InAl2P2As in Imm2; DFT (PBEsol) (remark: doubtful); direction-averaged hole mass m_h (harmonic mean): 0.526 m_0
S2SeTeZn4 in #38; DFT (PBEsol); direction-averaged hole mass m_h (harmonic mean): 0.263 m_0; isotropic shear modulus μ (Hill approximation): 29.52 GPa; isotropic Young's modulus in the Voigt–Reuss–Hill (VRH) scheme: 77.07 GPa; largest normal-mode wavenumber at the simulation cell's Brillouin-zone center: 292.6 cm⁻¹; energy of mixing ΔE_mix (reference states: Zn4Se3Te and Zn4S3Te, both in space group Amm2): 0.605 meV per atom; Poisson's ratio ν_H in the Hill approximation: 0.305
InCr3O4Cl4 in Fmm2; rev-vdW-DF2; direction-averaged hole mass m_h (harmonic mean): 1.212 m_0; largest on-site spin moment: 2.850 μ_B
Sc2AlN3 in Immm; r2SCAN meta-GGA; direction-averaged hole mass m_h (harmonic mean): 0.404 m_0; isotropic shear modulus μ (Hill approximation): 163.1 GPa; isotropic Young's modulus in the Voigt–Reuss–Hill (VRH) scheme: 394.1 GPa; Poisson's ratio ν_H in the Hill approximation: 0.208; polycrystalline longitudinal sound velocity: 10.24 km s⁻¹; isotropic aggregate V_S: 6.217 km s⁻¹
BiSbTe3 in #12; r²SCAN+D3(BJ); direction-averaged hole mass m_h (harmonic mean): 0.122 m_0; vs measured: BiSbTe3 (R-3m): hole mass = 0.14 m_e (single crystal, cyclotron mass, p-type metallic sample, Shubnikov-de Haas oscillations)
Sn3SiO8 in C2; LAK (remark: doubtful); direction-averaged hole mass m_h (harmonic mean): 6.293 m_0
Al4As2PSb in #6; DFT (PBEsol); direction-averaged hole mass m_h (harmonic mean): 0.355 m_0; isotropic shear modulus μ (Hill approximation): 37.50 GPa; isotropic Young's modulus in the Voigt–Reuss–Hill (VRH) scheme: 95.38 GPa; largest normal-mode wavenumber at the simulation cell's Brillouin-zone center: 399.5 cm⁻¹; energy of mixing ΔE_mix (reference states: Al2PAs and Al2SbAs, both in space group Pmn21): 18.86 meV per atom
BaHfO6SrTi in #216; PW91 (remark: doubtful); direction-averaged hole mass m_h (harmonic mean): 1.209 m_0